Calculations on tetragonal LiCoPO4 in I-4 with revPBE (remark: doubtful: it includes the strain energy of another functional's geometry) yield a formation energy of -1.8 eV/atom. With PBE, we obtain for monoclinic K2AgF4 in C2/m a formation energy of -2.0 eV/atom. In the lab, SiC (F-43m) shows a formation enthalpy of -62.7 kJ/mol (3C, 298 K). With SCAN, we obtain for 3C-SiC in F-43m (remark: doubtful: it includes the strain energy of another functional's geometry) a formation energy of -0.3 eV/atom. Calculations on orthorhombic HfZr2VN4 in Pmm2 with rSCAN (remark: doubtful: it includes the strain energy of another functional's geometry) yield a formation energy of -1.8 eV/atom. Calculations on tetragonal SrPbTi2O6 in I-42m with PBEsol (remark: doubtful: it includes the strain energy of another functional's geometry) yield a formation energy of -2.8 eV/atom. With PET-MAD-S 1.6 (machine-learned potential), we obtain for Hg2AsCl in P3m1 a formation energy of -0.2 eV/atom. With PBE, we obtain for tetragonal AgCuMg2 in P4/mmm a formation energy of -0.2 eV/atom. Experiment gives CuO (tenorite, C2/c) a formation enthalpy of -157.3 kJ/mol (298 K). With SevenNet-l3i5 (machine-learned potential), we obtain for zinc-blende CuO a formation energy of -0.4 eV/atom. Calculations on tetragonal Ni2AlFe in P4/mmm with r2SCAN (remark: doubtful: it includes the strain energy of another functional's geometry) yield a formation energy of -0.3 eV/atom. Calculations on monoclinic MgCd2ZnS4 in Pm with LDA (remark: doubtful: it includes the strain energy of another functional's geometry) yield a formation energy of -0.9 eV/atom. Calculations on tetragonal GaGeSbTe4 in I-4m2 with MACE-MPA-0 (machine-learned potential) yield a formation energy of -0.1 eV/atom. With PBE+U, we obtain for rhombohedral EuNb6Sn4Ge in R-3m a formation energy of -0.2 eV/atom. With PBE, we obtain for monoclinic CsBaSb4 in Pm a formation energy of -0.5 eV/atom. With WC, we obtain for monoclinic InGaAlN3 in Cm (remark: doubtful: it includes the strain energy of another functional's geometry) a formation energy of -0.8 eV/atom. Calculations on orthorhombic Mg6SnP in Amm2 with PET-OMat-S (machine-learned potential) yield a formation energy of -0.1 eV/atom. Calculations on tetragonal SrTi2ZrO6 in P4/mmm with MACE-MPA-0 (machine-learned potential) yield a formation energy of -2.9 eV/atom. Calculations on monoclinic InGaPAs in Pm with r2SCAN (remark: doubtful: it includes the strain energy of another functional's geometry) yield a formation energy of -0.4 eV/atom. Calculations on orthorhombic HfWRu2 in Pmmm with PBEsol yield a formation energy of -0.2 eV/atom. In experiments on CaC2 (α), the formation enthalpy is -62.8 kJ/mol (298 K). With PET-MAD-S 1.6 (machine-learned potential), we obtain for CaC2-II in C2/c a formation energy of -0.2 eV/atom. Calculations on LaScO3 in P-3m1 with MACE-MPA-0+D3(BJ) (machine-learned potential) yield a formation energy of -3.6 eV/atom. With PBE, we obtain for GeSi2N4 in I-42d (remark: doubtful) a formation energy of -0.6 eV/atom. With PBE, we obtain for TmCr4C4 in P42/n a formation energy of 0.0 eV/atom. Calculations on hexagonal MoSb in P-6m2 with r2SCAN yield a formation energy of 0.2 eV/atom. Calculations on hexagonal TiNiSi in P-62m with r2SCAN yield a formation energy of -0.7 eV/atom. Calculations on rhombohedral PbCdSSe in R3m with rev-vdW-DF2 yield a formation energy of -0.5 eV/atom. With PET-MAD-S 1.6 (machine-learned potential), we obtain for trigonal Pb2Mo3C3Sn2 in P3m1 (remark: doubtful: it includes the strain energy of another functional's geometry) a formation energy of 0.5 eV/atom. Calculations on rhombohedral MgZn4S5 in R3m with PET-OMAD-S (machine-learned potential) yield a formation energy of -0.9 eV/atom. With PBEsol, we obtain for hexagonal HfNb3N4 in P-6m2 a formation energy of -1.5 eV/atom. With MACE-MPA-0 (machine-learned potential), we obtain for tetragonal Cs2LiInCl6 in P4/mmm (remark: doubtful: it relaxed to a cell whose proportions differ from the given one's by over 8%) a formation energy of -1.7 eV/atom. Calculations on orthorhombic NaAsSTe in Pmm2 with PBE yield a formation energy of -0.3 eV/atom. With PBE, we obtain for orthorhombic ZrTi3O8 in C222 (remark: doubtful: it includes the strain energy of another functional's geometry) a formation energy of -3.1 eV/atom. Calculations on hexagonal In3PAs2 in P63mc with PBEsol yield a formation energy of -0.2 eV/atom.